DFT results

Task: estimate the r2SCAN result for Si: the Si(001) surface with 2 P and 2 H added, structure 0d8880.
Answer: energy referenced to the starting point -3.49 eV